N1 P3 Sr6 (R-3) | r2SCAN+rVV10 | density: 3.36 g/cc | energy relative to competing phases: 54 meV per atom | cohesive energy per atom: 3.83 eV atom⁻¹